First-principles data

Q: What does HSE06+D3 give for carbon dioxide phase III (uniaxially strained by -1.2% along [100])?
A: The calculated smallest direct gap is 8.785 eV and the hole mass (harmonic mean over directions) is 2.968 m_e.

Q: What does HSE06 give for trigonal Cs2PtC6N6 (space group P-31m)?
A: The calculated band gap is 7.34 eV.